Calculated properties

According to r2SCAN+rVV10, IrSF [R3m, rhombohedral] has an elastic constant (C11) of 204 GPa, an elastic constant (C12) of 69.8 GPa, an elastic constant (C13) of 26.0 GPa, an elastic constant (C33) of 46.9 GPa, an elastic constant (C44) of 12.8 GPa and an elastic constant (C14) of -0.8 GPa.
According to r2SCAN, Mg4NiZn3 [P4/mmm, tetragonal] has an elastic constant (C11) of 84.5 GPa, an elastic constant (C12) of 58.7 GPa, an elastic constant (C13) of 56.5 GPa, an elastic constant (C33) of 79.4 GPa, an elastic constant (C44) of 62.7 GPa and an elastic constant (C66) of 63.6 GPa.
According to r2SCAN+U, V2OF5 [P1, triclinic] has an elastic constant (C44) of 65.4 GPa, an elastic constant (C55) of 69.4 GPa, an elastic constant (C66) of 43.9 GPa, an elastic constant (C14) of 42.0 GPa, an elastic constant (C15) of -0.7 GPa and an elastic constant (C16) of -2.4 GPa.
At the r2SCAN level, Sr3Pt2In3 [C2/m] shows an elastic constant (C11) of 61.2 GPa, an elastic constant (C12) of 49.6 GPa, an elastic constant (C13) of 15.9 GPa, an elastic constant (C22) of 79.9 GPa, an elastic constant (C23) of 24.5 GPa and an elastic constant (C33) of 76.4 GPa.
At the r2SCAN level, Cu6SnO8 [Fm-3m, cubic] shows an elastic constant (C11) of 211 GPa, an elastic constant (C12) of 120 GPa and an elastic constant (C44) of 38.9 GPa.
According to r2SCAN, BaCu2Ga5 [Immm, orthorhombic] has an elastic constant (C11) of 109 GPa, an elastic constant (C12) of 54.0 GPa, an elastic constant (C13) of 36.1 GPa, an elastic constant (C22) of 152 GPa, an elastic constant (C23) of 28.3 GPa and an elastic constant (C33) of 113 GPa.
At the r2SCAN level, Y2FeSn2 [C2/m] shows an elastic constant (C44) of 44.2 GPa, an elastic constant (C55) of 36.6 GPa, an elastic constant (C66) of 47.8 GPa, an elastic constant (C15) of 0.5 GPa, an elastic constant (C25) of 2.0 GPa and an elastic constant (C35) of 3.5 GPa.
According to r2SCAN, HfZrMnRh [P4mm, tetragonal] has an elastic constant (C11) of 315 GPa, an elastic constant (C12) of 110 GPa, an elastic constant (C13) of 107 GPa, an elastic constant (C33) of 325 GPa, an elastic constant (C44) of 63.1 GPa and an elastic constant (C66) of 64.9 GPa.
At the r2SCAN level, La6ScGe2S14 [P3] shows an elastic constant (C11) of 106 GPa, an elastic constant (C12) of 38.1 GPa, an elastic constant (C13) of 49.8 GPa, an elastic constant (C33) of 78.6 GPa, an elastic constant (C44) of 36.6 GPa and an elastic constant (C14) of -2.6 GPa.
According to r2SCAN, Mg5AuIn [P4/mmm, tetragonal] has an elastic constant (C11) of 103 GPa, an elastic constant (C12) of 17.7 GPa, an elastic constant (C13) of 41.5 GPa, an elastic constant (C33) of 70.6 GPa, an elastic constant (C44) of 42.1 GPa and an elastic constant (C66) of 24.8 GPa.
According to r2SCAN, VFeP [Pnma, orthorhombic] has an elastic constant (C11) of 415 GPa, an elastic constant (C12) of 154 GPa, an elastic constant (C13) of 121 GPa, an elastic constant (C22) of 309 GPa, an elastic constant (C23) of 164 GPa and an elastic constant (C33) of 455 GPa.
At the r2SCAN level, titanium sesquisulfide (Ti2S3) [P21/m, monoclinic] shows an elastic constant (C46) of 14.8 GPa.
At the r2SCAN+rVV10 level, SrLaGaS4 [P21/m, monoclinic] (remark: elastically unstable) shows an elastic constant (C11) of 96.2 GPa, an elastic constant (C12) of 25.9 GPa, an elastic constant (C13) of 33.5 GPa, an elastic constant (C22) of 75.0 GPa, an elastic constant (C23) of 20.1 GPa and an elastic constant (C33) of 100 GPa.
At the r2SCAN level, La2Pt4InSn [P-3m1, trigonal] shows an elastic constant (C11) of 175 GPa, an elastic constant (C12) of 112 GPa, an elastic constant (C13) of 75.8 GPa, an elastic constant (C33) of 126 GPa, an elastic constant (C44) of 39.5 GPa and an elastic constant (C14) of 1.2 GPa.
According to r2SCAN, DyCuW2O8 [P-1, triclinic] has an elastic constant (C11) of 175 GPa, an elastic constant (C12) of 97.9 GPa, an elastic constant (C13) of 53.8 GPa, an elastic constant (C22) of 247 GPa, an elastic constant (C23) of 84.2 GPa and an elastic constant (C33) of 115 GPa.
According to r2SCAN+rVV10, B3 magnesium selenide has an elastic constant (C11) of 63.4 GPa, an elastic constant (C12) of 44.4 GPa and an elastic constant (C44) of 25.6 GPa.
At the r2SCAN+U level, Zn2VO4 [C2/m, monoclinic] shows an elastic constant (C44) of 57.5 GPa, an elastic constant (C55) of 64.1 GPa, an elastic constant (C66) of 45.8 GPa, an elastic constant (C15) of -58.5 GPa, an elastic constant (C25) of -64.0 GPa and an elastic constant (C35) of -93.2 GPa.
At the r2SCAN level, V4CAs2 [Pbam, orthorhombic] shows an elastic constant (C11) of 360 GPa, an elastic constant (C12) of 131 GPa, an elastic constant (C13) of 105 GPa, an elastic constant (C22) of 278 GPa, an elastic constant (C23) of 63.9 GPa and an elastic constant (C33) of 223 GPa.
According to r2SCAN+U, Mn7FeO10Cl3 [Fm-3m, cubic] has an elastic constant (C11) of 211 GPa, an elastic constant (C12) of 97.6 GPa and an elastic constant (C44) of 55.5 GPa.
At the r2SCAN+rVV10 level, AlPSe2S2 [P222] shows an elastic constant (C11) of 66.8 GPa, an elastic constant (C12) of -0.4 GPa, an elastic constant (C13) of 9.3 GPa, an elastic constant (C22) of 50.8 GPa, an elastic constant (C23) of 5.3 GPa and an elastic constant (C33) of 11.0 GPa.
At the r2SCAN+rVV10 level, C7H6S5 [P-1, triclinic] shows an elastic constant (C11) of 26.1 GPa, an elastic constant (C12) of 3.0 GPa, an elastic constant (C13) of 2.5 GPa, an elastic constant (C22) of 20.1 GPa, an elastic constant (C23) of 11.0 GPa and an elastic constant (C33) of 24.9 GPa.
According to r2SCAN, NbAu [Cmme, orthorhombic] has an elastic constant (C44) of 13.9 GPa, an elastic constant (C55) of 61.1 GPa and an elastic constant (C66) of 37.8 GPa.
According to r2SCAN+rVV10, CoSc7Br12 [R-3, rhombohedral] has an elastic constant (C11) of 58.9 GPa, an elastic constant (C12) of 16.3 GPa, an elastic constant (C13) of 13.7 GPa, an elastic constant (C33) of 59.7 GPa, an elastic constant (C44) of 18.4 GPa and an elastic constant (C14) of 2.6 GPa.
At the r2SCAN+U level, Ca3FeScSi3O12 [Ia-3] shows an elastic constant (C11) of 278 GPa, an elastic constant (C12) of 85.0 GPa and an elastic constant (C44) of 77.0 GPa.
According to r2SCAN, TiPd4Pt [Cmmm, orthorhombic] has an elastic constant (C44) of 98.6 GPa, an elastic constant (C55) of 104 GPa and an elastic constant (C66) of 109 GPa.
According to r2SCAN, Mg14VZn [P-6m2, hexagonal] has an elastic constant (C11) of 79.5 GPa, an elastic constant (C12) of 30.2 GPa, an elastic constant (C13) of 20.3 GPa, an elastic constant (C33) of 93.3 GPa and an elastic constant (C44) of 28.2 GPa.
At the r2SCAN level, LaAg3P2S8 [C2/c, monoclinic] shows an elastic constant (C46) of -6.2 GPa.
At the r2SCAN level, SrIrO4 [C2/c, monoclinic] shows an elastic constant (C46) of -3.2 GPa.
According to r2SCAN, Sr2Ag3Ga [Pmm2] has an elastic constant (C11) of 39.2 GPa, an elastic constant (C12) of 30.4 GPa, an elastic constant (C13) of 30.3 GPa, an elastic constant (C22) of 78.1 GPa, an elastic constant (C23) of 50.3 GPa and an elastic constant (C33) of 76.2 GPa.
According to r2SCAN, Y5AgIn4 [P4/mmm] has an elastic constant (C11) of 83.0 GPa, an elastic constant (C12) of 45.8 GPa, an elastic constant (C13) of 57.6 GPa, an elastic constant (C33) of 83.6 GPa, an elastic constant (C44) of 47.2 GPa and an elastic constant (C66) of 43.4 GPa.
At the r2SCAN level, Y5Rh4Pd [P4/mmm] shows an elastic constant (C11) of 151 GPa, an elastic constant (C12) of 92.3 GPa, an elastic constant (C13) of 93.0 GPa, an elastic constant (C33) of 148 GPa, an elastic constant (C44) of 36.9 GPa and an elastic constant (C66) of 33.4 GPa.
According to r2SCAN, WNiRh2 [Pmmn, orthorhombic] has an elastic constant (C11) of 517 GPa, an elastic constant (C12) of 184 GPa, an elastic constant (C13) of 219 GPa, an elastic constant (C22) of 467 GPa, an elastic constant (C23) of 203 GPa and an elastic constant (C33) of 452 GPa.